* B2 RuAl (space group Pm-3m), Al migration by the interstitial mechanism, path: the easiest: r²SCAN on a learned potential's paths diffusion barrier 0.09 eV
* SiC, N migration by the vacancy mechanism, 4H, on Si's site, paired with a vacancy of Si, charge -2, unpaired electrons: 1: RPA+ on r²SCAN's orbitals (remark: r2SCAN's gap at that k-point is only 0.35 eV in one structure, and the RPA is unsure at small gaps; The program warned of lost_moment; this method missed its lab check) migration barrier in the (0 0 1) plane 6.14 eV
* rhombohedral LiTaO3, Ni_i migration, charge state 0: r2SCAN meta-GGA migration barrier in the (0 0 1) plane 0.69 eV, upper-bound migration barrier for 3D percolation 0.99 eV
* bixbyite In2O3, indium diffusion via vacancies, charge state -3: HSE06 hybrid DFT (remark: not checked against measurements) single-hop diffusion barrier at the second-shortest hop distance of 3.37 Å 2.07 eV
* ordered zinc blende In0.5Ga0.5As, Mo_i migration, charge state +2, unpaired electrons: 2: RPA+ on HSE06's orbitals (remark: The search reached its limit of time before it had tried every likely hop, so a lower path is likelier than usual; If the spin changes on the way, to 4 unpaired electrons, the barrier in r2SCAN could be as low as 0.62 eV; If the spin changes on the way, to 4 unpaired electrons, the barrier in HSE06 could be as low as 0.62 eV; The program warned of gap_may_close) migration barrier in the (0 0 1) plane 1.05 eV
* ZnS (space group F-43m), Zr migration by the interstitial mechanism, zinc-blende, charge +2: HSE06 hybrid DFT migration barrier for 3D percolation 0.81 eV
* diamond-cubic C, Ca_i migration, charge state +2, unpaired electrons: 2: HSE06 hybrid DFT (remark: In r2SCAN a form with the displaced host atom further from the guest, or the host further rearranged, lies up to 0.6 eV below the lowest compact form; If the spin changes on the way, to 0 unpaired electrons, the barrier in r2SCAN could be as low as 2.29 eV, or lower if opposite spins part; If the spin changes on the way, to 0 unpaired electrons, the barrier in HSE06 could be as low as 2.50 eV, or lower if opposite spins part; r2SCAN's value in the smaller cell, where this and the later corrections are taken, differs from the larger cell's by 0.33 eV) migration energy E_m for 3D transport 2.71 eV
* SrLu2O4 (space group #63), strontium diffusion via vacancies, ion charge: 2, path: the easiest: HSE06 on a learned potential's paths diffusion barrier 1.18 eV
* β-Ga2O3, zirconium–vacancy pair moving on the gallium sublattice, charge state -2: HSE06 hybrid DFT (remark: r2SCAN's barrier changed by -0.36 eV from the smaller supercell to the larger, so it may not be converged in the cell's size) ΔE_m ([0 1 0] direction) 2.28 eV, highest saddle-point energy for solute jumps 2.28 eV
* Al2O3, W migration by the interstitial mechanism, corundum, charge +2, unpaired electrons: 2: RPA+ on r²SCAN's orbitals (remark: 1 of the search's elastic bands or relaxations gave no result, which could hide a lower path; this method missed its lab check) barrier height for migration in the [0 0 1] direction 4.00 eV
* zinc blende CdTe, Al_i migration, charge state +1: HSE06 hybrid DFT migration barrier for 3D percolation 0.68 eV
* rutile GeO2, C_i migration, charge state +4: HSE06 hybrid DFT ΔE_m ([0 0 1] direction) 1.42 eV
* BaAgScTe2Se (space group #63), silver diffusion via vacancies, ion charge: 1, path: the easiest: r²SCAN+rVV10 on a learned potential's paths diffusion barrier 0.93 eV
* zinc blende ZnTe, indium–vacancy pair moving on the zinc sublattice, charge state -1: r2SCAN meta-GGA migration barrier for 3D percolation 1.41 eV, highest saddle-point energy for solute jumps 1.18 eV
* anatase TiO2, Li_i migration, charge state +1: CCSD(T) embedded in RPA+ (remark: this method missed its lab check) migration energy E_m for 3D transport 0.59 eV
* β-Si3N4, Mg_i migration, charge state +2: CCSD(T) embedded in RPA+ (remark: this method missed its lab check) barrier height for migration in the [0 0 1] direction 0.10 eV